Calculated properties

the gas-phase reaction PtF6 → PtF5 + F / a collision-limit estimate on ωB97M(2)//PBE0-D3(BJ) with Lindemann falloff (remark: not checked against measurements; spin-orbit coupling is treated only roughly) / upper-limit log10 k (k in s⁻¹) at 300 °C with 100 Pa of N<sub>2</sub> as bath gas -1.3
gas-phase reaction RhCl3 → RhCl2 + Cl / a collision-limit estimate on CCSD(T)//PBE0-D3(BJ) with Lindemann falloff (remark: not checked against measurements; a ground state's spin is unsure; the program warned about an electronic state; the products need a change of spin) / upper-limit log10 k (k in s⁻¹) at 300 °C with 100 Pa of N<sub>2</sub> as bath gas -9.4